{"compound": "stepped Cu(100) surface with a single Rh adatom at a close-packed step", "method": "r2SCAN+rVV10", "remark": "this method missed its lab check on metal adatoms; the adatom is metastable, as it's lower once it enters or rearranges the surface", "adsorption energy at the step's foot, from the free atom (negative if bound) [eV]": -4.712}
{"compound": "a single Cu adatom at an A step (with a square microfacet) of Ru(0001)", "method": "PBEsol", "remark": "the same calculation in r2SCAN+rVV10 missed its lab check on metal adatoms", "adsorption energy at the step's foot, from the free atom (negative if bound) [eV]": -4.394}
{"compound": "single Rh adatom at an Ta-substituted B-type step of Rh(111), with every second edge atom replaced by Ta", "method": "PBEsol", "remark": "the same calculation in r2SCAN+rVV10 missed its lab check on metal adatoms; the added element's arrangement is assumed", "adsorption energy at the step's foot, from the free atom (negative if bound) [eV]": -6.331}
{"compound": "isolated Ir adatom at an Ti-alloyed A-type step edge on Ir(111) (Ti in alternate edge sites)", "method": "RPBE", "remark": "the same calculation in r2SCAN+rVV10 missed its lab check on metal adatoms; the added element's arrangement is assumed", "adsorption energy at the step's foot, from the free atom (negative if bound) [eV]": -6.347}
{"compound": "Mo/Mo(110), single adatom at a close-packed step with alternating Mo and Ru edge atoms", "method": "PBEsol", "remark": "the same calculation in r2SCAN+rVV10 missed its lab check on metal adatoms; the added element's arrangement is assumed", "adsorption energy at the step's foot, from the free atom (negative if bound) [eV]": -6.496}
{"compound": "isolated Al adatom at an Mn-alloyed A-type step edge on Al(111) (Mn in alternate edge sites)", "method": "RPBE", "remark": "the same calculation in r2SCAN+rVV10 missed its lab check on metal adatoms; the adatom is partly embedded, or the surface buckles under it; the added element's arrangement is assumed", "adsorption energy at the step's foot, from the free atom (negative if bound) [eV]": -2.994}
{"compound": "isolated Ru adatom at the A-type step (square microfacet) of Co(0001)", "method": "RPBE", "remark": "the same calculation in r2SCAN+rVV10 missed its lab check on metal adatoms", "adsorption energy at the step's foot, from the free atom (negative if bound) [eV]": -5.031}